Compound  Symmetry  System  Functional  Remark  Surface energy [J/m2]
Sc3SnN  Pm-3m  (110) surface  r2SCAN meta-GGA  -  1.5
orthorhombic Al4Cu3Si4 (150)  Ibam  -  DFT (PBEsol)  -  1.0
hexagonal Be2Sc (10-11)  P6/mmm  -  r2SCAN meta-GGA  -  1.4
hexagonal CoSb3Zr5 (11-20)  P6_3/mcm  no spin  DFT (PBEsol)  -  1.5
NaInGeSe4  I-4  (100) surface  r2SCAN+rVV10  -  0.5
pyrochlore O7Ti2Y2 (111)  -  -  r2SCAN meta-GGA  may be polar  1.4
ZnSb2  Pna21  (201) surface  r2SCAN+rVV10  -  0.6
monoclinic S5Sc4SiY2 (10-1)  C2/m  -  r2SCAN meta-GGA  -  0.7
tetragonal MoNb2Se (110)  P4_2/nbc  -  r2SCAN meta-GGA  -  0.6
Sc4SbTeBr4  P2/m  (001) surface  r2SCAN meta-GGA  -  0.0
rhombohedral HfO3Sn (10-10)  R3m  -  r2SCAN meta-GGA  -  1.0
cubic CsHfMoN4Rb (110)  P2_13  -  r2SCAN meta-GGA  -  1.2
tetragonal GeSi3Ta2 (001)  P4mm  -  r2SCAN meta-GGA  -  1.5
rhombohedral Ba2NiO6Te (01-15)  R-3m  -  r2SCAN+U  may be polar  1.1
orthorhombic Si6TaW2 (001)  C222  -  r2SCAN meta-GGA  -  2.2
Sc3ZnO  Pm-3m  (100) surface  DFT (PBEsol)  -  1.4
orthorhombic Al2Ga4P4S3 (010)  Pmn2_1  -  r2SCAN meta-GGA  -  0.8
TiSn  P63/mmc  (10-10) surface  r2SCAN meta-GGA  -  1.0
cubic NbO3Ra (110)  Pm-3m  -  r2SCAN meta-GGA  -  1.3
Al2SiTe  I-42d  (110) surface  r2SCAN meta-GGA  -  0.7
half-Heusler BiHfRh (331)  -  -  r2SCAN+rVV10  may be polar  1.9
hexagonal PbPt (21-30)  P6_3/mmc  -  r2SCAN meta-GGA  -  0.8
β-Ge3N4  P63/m  (10-10) surface  r2SCAN meta-GGA  may be polar  1.8
monoclinic BMo (001)  P2_1/m  -  r2SCAN meta-GGA  -  3.0
InHfTaO6  P42nm  (100) surface  r2SCAN meta-GGA  -  1.3
orthorhombic FKO10V4 (110)  Cmc2_1  -  r2SCAN meta-GGA  -  0.3
trigonal Pt2SSe3 (10-18)  P-3m1  -  r2SCAN+rVV10  -  0.9
monoclinic FeRuSe2Te2 (110)  Pm  no spin  r2SCAN+rVV10  -  0.9
monoclinic PRuS (100)  P2_1/c  -  r2SCAN+rVV10  -  1.1
rhombohedral BiGaMg2O6 (11-23)  R3  -  r2SCAN meta-GGA  may be polar  1.3
cubic Pd6YZr (110)  Fm-3m  -  r2SCAN meta-GGA  -  1.8
KAl3SnP4  R3m  (0001) surface  r2SCAN+rVV10  may be polar  0.7